| Compound | Space group | Method | Result |
|---|---|---|---|
| Ga2AlN2Sb | P3m1 | r2SCAN+rVV10 | density of states within about 0.2 eV of the Fermi level 0.177 states/eV per atom |
| Ge3HfSn2S9 | Cmmm | r²SCAN | energy of formation -0.16 eV/atom |